Simulation summary

zinc-blende boron phosphide, La substituting for B, charge-neutral defect, La displaced from the lattice site after relaxation by GGA-PBEsol (remark: from a small supercell, whose images affect the defect strongly) => lanthanum–phosphorus separation (2 closest P atoms neighbouring La or its initial position) 2.57 Å, 3rd shortest La–P distance, counting neighbors of La and of its unrelaxed position 2.58 Å, lanthanum–boron separation (2 closest B atoms neighbouring La or its initial position) 2.69 Å, interatomic distance between La and the 4th nearest of the phosphorus atoms neighboring it or its starting position 2.75 Å